At the r²SCAN level, Sm9Ga4 (space group I4/m) shows a mean Sm Bader volume of 25.2 Å3 and a mean Ga Bader volume of 33.1 Å3.

According to r²SCAN, AuAsP2O8 (space group C2/m) has a mean Au Bader volume of 31.0 Å3, a mean As Bader volume of 5.4 Å3, a mean P Bader volume of 2.8 Å3 and a mean O Bader volume of 14.4 Å3.

At the r²SCAN level, FeInUS3 (space group Cmcm) shows a mean Fe Bader volume of 12.4 Å3, a mean In Bader volume of 29.2 Å3, a mean U Bader volume of 19.5 Å3 and a mean S Bader volume of 27.6 Å3.

According to r²SCAN+rVV10, C9H11N3O2S (space group P-1) has a mean C Bader volume of 9.2 Å3, a mean H Bader volume of 4.9 Å3, a mean O Bader volume of 16.2 Å3, a mean N Bader volume of 12.4 Å3 and a mean S Bader volume of 30.8 Å3.

At the r²SCAN level, Ba8Sn2Ge (space group C2/m) shows a mean Ba Bader volume of 39.5 Å3, a mean Sn Bader volume of 63.6 Å3 and a mean Ge Bader volume of 57.8 Å3.

At the r²SCAN level, PuCoAl (space group Amm2) shows a mean Pu Bader volume of 20.7 Å3, a mean Co Bader volume of 20.3 Å3 and a mean Al Bader volume of 11.4 Å3.

According to r²SCAN, Ca2PaN3 (space group Immm) has a mean Ca Bader volume of 12.2 Å3, a mean Pa Bader volume of 17.1 Å3 and a mean N Bader volume of 16.5 Å3.

At the r²SCAN level, Co3Pt (space group Pmmn) shows a mean Co Bader volume of 10.2 Å3 and a mean Pt Bader volume of 17.3 Å3.

According to r²SCAN, MgRh4Zn2Sn (space group R-3m) has a mean Mg Bader volume of 5.0 Å3, a mean Rh Bader volume of 18.3 Å3, a mean Zn Bader volume of 11.5 Å3 and a mean Sn Bader volume of 14.3 Å3.

According to r²SCAN+U, FrPu2Cl6 (space group C2/m) has a mean Fr Bader volume of 45.8 Å3, a mean Pu Bader volume of 22.5 Å3 and a mean Cl Bader volume of 36.4 Å3.

At the r²SCAN level, Y7Ta3O18 (space group P-1) shows a mean Y Bader volume of 12.3 Å3, a mean Ta Bader volume of 9.0 Å3 and a mean O Bader volume of 13.6 Å3.

At the r²SCAN level, La2AgCuO2S2 (space group P-4m2) shows a mean Ag Bader volume of 17.9 Å3, a mean La Bader volume of 19.2 Å3, a mean Cu Bader volume of 13.7 Å3, a mean O Bader volume of 12.9 Å3 and a mean S Bader volume of 23.7 Å3.

According to r²SCAN, Ba2SrPd9 (space group R-3m) has a mean Ba Bader volume of 22.9 Å3, a mean Sr Bader volume of 18.2 Å3 and a mean Pd Bader volume of 19.6 Å3.

According to r²SCAN, Sr2Au3Ga5 (space group Ibam) has a mean Sr Bader volume of 18.9 Å3, a mean Au Bader volume of 27.3 Å3 and a mean Ga Bader volume of 18.4 Å3.

According to r²SCAN, MgGa (space group Pmma) has a mean Mg Bader volume of 6.7 Å3 and a mean Ga Bader volume of 30.4 Å3.

According to r²SCAN, SrAg2SnS4 (space group I222) has a mean Ag Bader volume of 21.3 Å3, a mean Sr Bader volume of 20.2 Å3, a mean Sn Bader volume of 17.1 Å3 and a mean S Bader volume of 28.1 Å3.